Sc4Sb2PS (P2/m), neutral S antisite on the P site (S(P)), relative to the pure elements, supercell of 32 atoms by DFT-PBEsol => E_form -0.8 eV